{"compound": "Au2Te6U", "space_group": "C2/m, #12", "method": "r²SCAN+rVV10", "ΔEf [eV per atom]": -0.3}
{"compound": "H24LiMn3Na8V4", "space_group": "Pm-3m, #221", "method": "r²SCAN+rVV10", "ΔEf [eV per atom]": -0.2}
{"compound": "CuHfO3", "space_group": "P-1, #2", "method": "r2SCAN", "ΔEf [eV per atom]": -2.4}
{"compound": "Lu3O4", "space_group": "C2/c", "method": "r2SCAN", "ΔEf [eV per atom]": -3.6}
{"compound": "AlB2O6Sc", "space_group": "R-3, #148", "method": "r2SCAN", "ΔEf [eV per atom]": -3.1}
{"compound": "FeReF7", "space_group": "C2/m", "method": "r²SCAN+U+rVV10", "ΔEf [eV per atom]": -2.4}
{"compound": "InRbTe2", "space_group": "C2/c, #15", "method": "r²SCAN+rVV10", "ΔEf [eV per atom]": -0.9}
{"compound": "AuFeSi2", "space_group": "P2_1, #4", "method": "r2SCAN", "ΔEf [eV per atom]": -0.2}
{"compound": "HfO5Ti2", "space_group": "Cmcm, #63", "method": "r²SCAN+U", "ΔEf [eV per atom]": -3.4}
{"compound": "Cu3O6Sc", "space_group": "C2/c, #15", "method": "r2SCAN", "ΔEf [eV per atom]": -1.4}
{"compound": "Au3Bi2Cs3", "space_group": "P2_1/m, #11", "method": "r2SCAN", "ΔEf [eV per atom]": -0.5}
{"compound": "AlBaO6RuSr", "space_group": "F-43m, #216", "method": "HSE06", "ΔEf [eV per atom]": -2.4}